Within r2SCAN meta-GGA, tetragonal PaCuPO (space group P4/nmm, #129) is found to have a Pa–O nearest-neighbor distance of 2.34 angstrom and a Cu–P nearest-neighbor distance of 2.38 angstrom. Within r2SCAN meta-GGA, tetragonal Pd5Zn4Al (space group P4/mmm, #123) is found to have a Pd–Al nearest-neighbor distance of 2.60 angstrom and a Pd–Zn nearest-neighbor distance of 2.64 angstrom. Within r2SCAN meta-GGA, monoclinic LaAg2F6 (space group C2/m, #12) is found to have an Ag–F nearest-neighbor distance of 2.19 angstrom and a La–F nearest-neighbor distance of 2.33 angstrom. Within r2SCAN+rVV10, monoclinic Tl3Sr2USe6 (space group C2/m, #12) is found to have a U–Se nearest-neighbor distance of 2.76 angstrom, a Sr–Se nearest-neighbor distance of 3.08 angstrom and a Tl–Se nearest-neighbor distance of 3.22 angstrom.